{"compound": "amorphous Ga-Zn oxide (Ga:Zn = 2:1)", "system": "O atom (bonded to 2 Ga and 1 Zn; 3.41 Å from the defect) at an O vacancy (charge +2; the missing O was bonded to 2 Ga and 1 Zn; nearest metals Zn at 1.7 Å, Ga at 2.2 Å, Ga at 2.6 Å, Ga at 3.1 Å and Zn at 3.1 Å)", "method": "HSE06 on r²SCAN geometries", "remark": "such values missed their lab check; a learned potential made the glass; includes a lasting rearrangement of the glass", "¹⁷O QCC (C_Q) [MHz]": 5.47}